First-principles data

- a-Ga-Zn-O (cation ratio Ga:Zn = 5:1), Ga atom (neighbours O at 1.79, 1.84, 1.84 and 1.89 Å; nearest metal Ga at 2.83 Å), quenched, defect-free, sample ID 8: r²SCAN ΔSCF (remark: not checked against measurements; a learned potential made the glass) XPS chemical shift ΔE$_b$ of the Ga 2p level relative to its mean in the defect-free film -0.36 eV
- TaAl3 [I4/mmm], D022 structure, under a constant hydrostatic pressure of 8 GPa, in tension along [100], other stresses relaxed, stress and strain counted from the hydrostatic state: r2SCAN meta-GGA (remark: past the first instability in r2SCAN) deformation enthalpy at 17.5% elongation 228.3 meV/atom
- glassy SiO_x at x = 1.75 (Si$_{40}$O$_{70}$ structural model), reaction Si-Si + HCl → Si-Cl + H-Si of one molecule with one Si-Si bond, selected typical bond: 2.34 Å, target Si coordination: 3 O and 1 Si, leaving Si coordination: 3 O and 1 Si, angles to the bond at the leaving atom: 102°, 115°, 120°: r²SCAN+rVV10 (remark: this method missed its lab check on reaction energies; the glass is a bond-switching model) reaction energy ΔE referenced to the isolated molecule and the bare glass, negative if favorable 0.00 eV
- bare NiAl(110) surface, intact adsorbed phenol, adsorbed at an areal density of 1.08/nm²: r²SCAN on r²SCAN+rVV10 geometries work function of the adsorbate-covered surface 4.01 eV
- the gas-phase ligand exchange YCl3 + Zn(C2H5)2 → Y(C2H5)Cl2 + Zn(C2H5)Cl: collision-limit rate theory on r²SCAN-D4//ωB97X-D3(BJ) (remark: not checked against measurements; no saddle was found, and the real rate may be far lower) log10 of an upper limit on the rate constant (cm³ molecule⁻¹ s⁻¹) at 100 °C in the high-pressure limit -17.6, log10 of an upper limit on the rate constant (cm³ molecule⁻¹ s⁻¹) at 200 °C in the high-pressure limit -15.7, log10 of an upper limit on the rate constant (cm³ molecule⁻¹ s⁻¹) at 300 °C in the high-pressure limit -14.5, log10 of an upper limit on the rate constant (cm³ molecule⁻¹ s⁻¹) at 400 °C in the high-pressure limit -13.7
- bare AlN(10-10) surface, ordered monolayer of the thiol C11H22S (R-SH → RS* + H*, R = undec-10-enyl, H* on a surface anion), surface density 4.32 molecules per nm², 2 in each cell: rev-vdW-DF2 (remark: this kind of calculation missed its lab check) height of the monolayer's topmost atom above that of the uncoated surface, excluding hydrogen atoms 12.7 Å
- tellurantimony (diantimony tritelluride), bismuth dopant on a tellurium site (Bi$_\text{Te}$), at the 6c position, 3 × Sb at ⟨d⟩ = 3.00 Å, under the growth limit most favourable to the dopant (Δμ_Bi = -0.34 eV, Δμ_Te = -0.22 eV, zero = pure element): r²SCAN+rVV10 with HSE06 band edges + a hydrogenic model with r²SCAN's band mass (remark: an unsure finite-size correction; not checked against measurements) E$_{form}$ at the VBM (q = 0) 0.55 eV
- amorphous InGaZnO$_4$ (a-InGaZnO$_4$), O atom (neighbours Ga at 1.79 Å (which has 4 O), Ga at 1.85 Å (3 O), Zn at 1.95 Å (4 O); 3.06 Å from the defect) at an O vacancy holding one H (charge 0; as H on metal; the missing O was bonded to 1 Ga and 2 Zn; nearest metals Zn at 1.8 Å, Ga at 1.9 Å, Zn at 2.0 Å, Zn at 2.7 Å and Zn at 3.3 Å): r2SCAN meta-GGA (remark: a learned potential made the glass; it may ionize in a larger cell; this form is never the stable one in HSE06) N$_s$↑ − N$_s$↓ in the atom's PAW sphere 0.009 electrons, p component of the local spin magnetization in the PAW sphere 0.036 electrons
- CHCHCH adsorbed on Rh(100): rev-vdW-DF2 (remark: this method missed its lab check) E$_{form}$ using CH$_4$ gas and H$_2$ gas as references 2.18 eV
- bare Co(0001), ordered monolayer of the carboxylic acid C12H22O2 (R-COOH → RCOO* + ½ H2, R = undec-10-enyl), 5.44 molecules per nm², 2 per cell: BEEF-vdW on rev-vdW-DF2 geometries (remark: not checked against measurements) ΔE$_{rxn}$ per molecule (vs uncoated surface + gas, negative if favourable) -1.26 eV, work function of the surface without the monolayer 5.14 eV
- magnesium and hafnium co-doped AlN, rocksalt phase, at 25% and 25% of the cation sites, respectively, unstressed, disorder represented by a single Al$_{24}$Mg$_{12}$Hf$_{12}$N$_{48}$ quasirandom cell: r²SCAN+rVV10 (remark: this method missed its lab check) energy relative to the wurtzite phase -44.4 meV per formula unit
- alpha-aluminum(III) oxide [R-3c], vanadium dopant on an aluminum site, lowest formation energy configuration for each q: HSE06 hybrid DFT (remark: the supercell may bias an open shell's anisotropy; not checked against measurements) lowest principal value of the defect elastic dipole, q = -1, Fermi energy at the valence-band maximum (expansion positive) 5.4 eV, intermediate principal component of the defect elastic dipole in charge state -1, Fermi energy at the valence-band maximum, positive for a defect that expands the host 15.1 eV, highest principal component of the elastic dipole tensor, P$_{max}$ (charge state -1, Fermi level at the valence band maximum, positive for expansion of the host) 15.1 eV
- As-terminated In$_{0.5}$Ga$_{0.5}$As(001)/Al$_2$O$_3$ heterostructure, Ga atom (bonded to 1 S at 2.28 Å and 3 As at 2.49 to 2.54 Å; bonded to the added S; 2.5 Å into the In0.5Ga0.5As from the interface) at an As dangling bond (backed by one As, one Ga and one In) with S in place of the As (charge -2; 1.0 Å into the In0.5Ga0.5As from the interface) in a stack: HSE06 ΔSCF (remark: atoms' shifts narrowly missed their lab check; one small model of the interface; the alloy is an ordered stand-in; includes a wider rearrangement of the stack) Ga 2p core-level shift (CLS) from the mean binding energy inside the In$_{0.5}$Ga$_{0.5}$As in the absence of the defect -0.54 eV
- non-crystalline GeSe, reaction Ge-Se + HF → Ge-F + H-Se of one molecule with one Ge-Se bond, one representative reaction site, 2.37 Å bond, target Ge linked to 2 Se and 2 Ge, leaving-group Se linked to 2 Ge at 107° to that bond: rev-vdW-DF2 on r²SCAN+rVV10 geometries (remark: not checked against measurements; a learned potential made the glass; other bonds change too) relative energy ΔE of the reactant complex (free gas + empty glass = 0) 0.35 eV
- monoclinic hafnium(IV) oxide, tungsten–hydrogen complex (W$_\text{Hf}$–H$_\text{i}$), charge -1, spin 1, about C1 symmetry, nucleus: O with 2 Hf at 2.02 to 2.10 Å, 1 W at 2.04 Å and 1 H at 2.13 Å, 2.04 Å from the atom with the most spin: HSE06 hybrid DFT principal component of A(¹⁷O) with the smallest absolute value -2.55 MHz, ¹⁷O principal hyperfine coupling constant (middle by magnitude) 2.93 MHz, ¹⁷O HFC principal value A$_{ii}$ (greatest in magnitude) 6.74 MHz, core contribution to the ¹⁷O Fermi contact term 1.22 MHz
- bare WZ ZnO (10-10) surface, etch step CF3I(g) → CF3 (on 1 O) + I (on 2 Zn) (CF3I breaking its C-I bond), periodic slab with a lateral area of 1.34 nm²: r²SCAN+rVV10 vacuum-aligned HOMO level of the starting slab -5.91 eV, pre-reaction lowest unoccupied energy level of the slab with respect to vacuum -4.68 eV, transition-state shift in the cell's outward dipole moment, referenced to the surface before the step 0.00 e Å